DFT results

Compound  Symmetry  System  Method  Remark  Result
MgZn4O5  Cm  +0.5% biaxial strain in the (100) plane  DFT-r2SCAN  -  V/N 11.9 Å³ per atom
Sn2SSe  R-3m  -3% biaxial strain in the (10-10) plane  DFT (LDA)  -  E_strained − E_unstrained 12.41 meV atom⁻¹; avg. in-plane stress (+ = tension) -2.853 GPa
AuMg4As3  P-6m2  -  revPBE  -  V/N 23.2 Å³ per atom
NbWReS6  -  sheet, +3.6% biaxial strain in its plane  DFT-r2SCAN  doubtful  electron band mass 1.09 m_0
cubic scandium nitride  -  on the lattice of HfN  DFT-PBEsol  -  electronic density of states near the Fermi level (within about 0.2 eV) 0.027 states/eV per atom; polycrystalline shear modulus in the Voigt-Reuss-Hill approximation 158.7 GPa; isotropic Young's modulus in the Voigt–Reuss–Hill (VRH) scheme 375.1 GPa; elastic stiffness constant C11 389.9 GPa; elastic stiffness constant C12 99.76 GPa; elastic stiffness constant C44 168.5 GPa
TaNbSiGe  Pmm2  at 6 GPa  DFT-PBEsol  -  a-axis length 3.169 Å; b 8.075 Å; cell length c 4.876 Å; density 9.969 g/cm3; mean nearest-neighbor separation 2.641 Å; shortest bond length from Si to its first coordination sphere 2.623 Å
Sn3CGe2  P3m1  -  revTPSS  doubtful: it includes the strain energy of another functional's geometry  ΔE_f 0.46 eV/atom
In4GaN3As2  R3m  at 5 GPa  MACE-MPA-0 (machine-learned potential)  -  V/N 18.7 Å³ per atom